When an interstitial O2 molecule in amorphous In-Ga-Zn oxide (In:Ga:Zn = 4:2:3) (at a site beside a void where it rests at charge -1 as a superoxide ion, with O bonded to Zn at 2.10 Å, Zn at 2.17 Å, and O bonded to Zn at 2.05 Å, Zn at 2.48 Å) is calculated with HSE06 hybrid DFT (remark: a learned potential made the glass; not checked against measurements, and a related check on crystals missed; one site in one model; includes a lasting rearrangement of the glass), the double acceptor level (-1/-2) below Ec is 0.25 eV.
When the aqueous oxidation of the Si-Si bond of SiH(OH)-SiH2 in the ring SiH(OH)(SiH2)4 (a cluster model of amorphous silicon) by HO2⁻ (3 further explicit waters, etchant at 1 mol/L, multistep oxidation) is calculated with r2SCAN-D4/SMD//B3LYP-D4 (remark: this method missed its lab check), the largest free energy barrier at 25 °C measured from the reactants or any preceding minimum is 29.6 kJ mol⁻¹ and the log₁₀(k_TST/s⁻¹) per bond (25 °C, [etchant] = 1 M) is 7.6.